Calculated properties

r²SCAN run on Hf2Zr3C2N3 [I4/mmm], (110) surface, 4.6 Å film finished: DOS within ~0.2 eV of EF = 0.402 states/eV per atom
r²SCAN run on SrMg2F6 [P-31m], (11-20) surface, 7.9 Å film finished: ionisation energy = 8.78 eV